Si7C in Amm2, (010) in-plane biaxial strain of -1% by DFT (LDA) → D(E) averaged from about 0.2 eV below to about 0.2 eV above E_F 0.121 states/eV per atom
Ti4CdC2P in P-6m2 by PET-OMat-S (machine-learned potential) (remark: without LO-TO splitting) → highest phonon wavenumber at q = 0 (without LO–TO splitting) 593 cm-1